Within HSE06-D3//r2SCAN+rVV10, InMe3 adsorbed on bare α-quartz SiO2(0001), closed by siloxane bridges (coverage 0.70 per nm², intact) (remark: not checked against measurements) is found to have an E<sub>ad</sub> (negative values indicate attraction to the surface) of -0.63 eV. Within r2SCAN+rVV10, the reaction HfCp(NMe2)3 → C11H22HfN3* + H* (by C-H scission; HfCp(NMe2)3 = (cyclopentadienyl)tris(dimethylamido)hafnium) at a full inhibitor layer of pyrrole (bound by pyrrole → C4H4N* + ½ H2; 4.0 per nm²) on bare Cu(111) surface (1.48 nm² cell) (remark: an unconfirmed saddle; the inhibitors move aside, over an unknown barrier) is found to have a reacting C–H bond distance at the saddle point of 1.72 Å, a reacting H–Cu bond distance at the saddle point of 1.86 Å and a reacting C–Cu bond distance at the saddle point of 3.39 Å. Within DD-PBE0 on HSE06 geometries, a substitutional Zn atom next to a substitutional Sb atom in Si-I (charge 0, spin 1/2, about Cs symmetry, nucleus: Si with 3 Si at 2.33 to 2.36 Å and 1 Zn at 2.40 Å, with the most spin, mean of 2 alike) (remark: probably depends on the cell's size; the isotropic part lacks core polarization) is found to have a Fermi-contact hyperfine coupling a for silicon-29 of -44.6 MHz and an anisotropic part b of the silicon-29 hyperfine interaction (where A∥ = a + 2b) of -18.4 MHz. The reaction Hf(MeCp)2Me2 → Hf(MeCp)2Me* + Me* (Hf(MeCp)2Me2 = dimethylbis(methylcyclopentadienyl)hafnium) on bare Pt(111) surface (1.07 nm² cell) was studied in r2SCAN+rVV10 (remark: its electronic state is in doubt), where its d<sub>TS</sub>(Hf–C) of the bond cleaved in the reaction equals 3.24 Å and its lower bound on the imaginary frequency along the reaction coordinate at the transition state equals 362 cm-1.